When Re in P63/mmc is calculated with r²SCAN, the electronic density of states near the Fermi level (within about 0.2 eV) is 0.666 states/eV per atom and the Fermi velocity averaged over the Fermi surface is 5.497 10⁵ m/s.
We ran GGA-PBEsol on TiHf2TaO8 in C222 (remark: not the ground state) and found that its magnetization M is 0.1 μB/atom.
When AlRh in C2/m is calculated with GGA-PBEsol, the volume is 15 A^3/atom.
We ran GGA-PBEsol on Cu2InAlO4 in P2/m (at p = 4.5 GPa) and found that its lattice constant a is 5.349 Å, its unit cell dimension b is 3.018 Å, its length of lattice vector c is 5.940 Å, its mass density is 6.053 g cm⁻³, its nearest-neighbor distance averaged over all atoms is 1.870 Å and its minimum first-shell distance around O is 1.817 Å.
When Zr2S in P63/mmc is calculated with HSE12s, the theoretical band gap E_g is 0.0 eV.
When Zr3Ga in Pm-3m is calculated with SevenNet-0 (machine-learned potential), the heat of formation is -0.3 eV atom⁻¹.
When Y2Sc2O in P4/mmm (at p = 8 GPa) is calculated with OFR2, the volume is 19 A^3/atom.
We ran RPA@PBEsol on Mn3Fe2Co in Cm (remark: doubtful: it includes the strain energy of another functional's geometry) and found that its heat of formation is 0.1 eV atom⁻¹.
When Ga4Al3NP6 in R3m is calculated with r²SCAN, the volume is 19 A^3/atom.
We ran DD-RSH-CAM on MoS2 in P-6m2 (+3% biaxial strain in the (0001) plane, other dimensions held) and found that its theoretical band gap E_g is 1.2 eV.
When Cs2NaMnH6 in P-3m1 is calculated with GGA-PBEsol, the C44 is 3.62 GPa, the largest single-site spin moment (m_max) is 2.073 μ_B, the Poisson's ratio from the Hill-averaged bulk and shear moduli is 0.244, the polycrystalline P-wave velocity is 2.623 km/s, the polycrystalline transverse sound velocity is 1.526 km/s and the Debye temperature from elastic constants is 190.7 K.
When MnFeZn4 in Immm (+2.25% shear strain between [100] and [001]) is calculated with PET-OMat-S (machine-learned potential), the strain energy per atom is 1.046 meV/atom and the σ_shear is 1.077 GPa.
We ran rVV10 on C6H5FN2S2 in P21/c (remark: without LO-TO splitting) and found that its ω_max(Γ) is 3145 cm⁻¹.
We ran GGA-PBEsol on Sr8InN4 in R-3m and found that its heat of formation is -0.5 eV atom⁻¹.
When Cs3O4F in I4/mmm (at p = 4 GPa) is calculated with r²SCAN, the volume is 21 A^3/atom.
We ran r²SCAN on ScAgIn2 in P4/mmm (P4/mmm order with 67% unlike pairs) and found that its electronic density of states near the Fermi level (within about 0.4 eV) is 0.515 states/eV per atom.